First-principles data

We ran r2SCAN+rVV10 on Ta2Te2Se in C2/m, no. 12 and found that its intensity reflection coefficient at 450 nm is 39 %, its intensity reflection coefficient at 550 nm is 39 %, its intensity reflection coefficient at 633 nm is 37 % and its intensity reflection coefficient at 650 nm is 36 %.
We ran DFT-r2SCAN on Zn7Cu4Sr3 in C2/m, no. 12 and found that its intensity reflection coefficient at 450 nm is 59 %, its intensity reflection coefficient at 550 nm is 62 %, its intensity reflection coefficient at 633 nm is 67 % and its intensity reflection coefficient at 650 nm is 68 %.
We ran DFT-r2SCAN on IrRuCaSi2 in I-4m2, no. 119 and found that its intensity reflection coefficient at 450 nm is 37 %, its intensity reflection coefficient at 550 nm is 49 %, its intensity reflection coefficient at 633 nm is 49 % and its intensity reflection coefficient at 650 nm is 49 %.
When La5Ru2Au in I4/mcm is calculated with DFT-r2SCAN, the intensity reflection coefficient at 450 nm is 56 %, the intensity reflection coefficient at 550 nm is 59 %, the intensity reflection coefficient at 633 nm is 63 % and the intensity reflection coefficient at 650 nm is 63 %.